{"formula": "Ge at a Σ17(530)[001] STGB of bcc Mo", "case": "on the most open Mo site of the GB, 1 solute/0.87 nm²", "xc": "DFT (r2SCAN)", "remark": "this method missed its lab check", "segregation energy ΔE_seg from a bulk Mo substitutional site (negative if bound) [eV]": -0.34}